Calculated properties

[r2SCAN] Zr at a Σ = 13 (431)[-111] symmetric tilt GB in body-centred cubic Mo, solute swapped for a Mo atom 2.3 Å from the plane of the boundary, one per 1.01 nm² of boundary area (remark: this method missed its lab check): segregation energy relative to a substitutional site in bulk Mo (negative = favorable segregation) = 0.05 eV